Within LDA, ordered Mg0.5Cd0.5Sc2Al (R-3m, no. 166) (-3% biaxial strain parallel to (10-10)) is found to have an out-of-plane strain ε_⊥ for the (10-10) orientation of 2.175 %.
ordered Sn0.2Ge0.8S0.4Se0.6 (R3m, no. 160) (-1% biaxial strain parallel to (10-10)) was studied in LDA, where its out-of-plane strain ε_⊥ for the (10-10) orientation equals 1.867 %.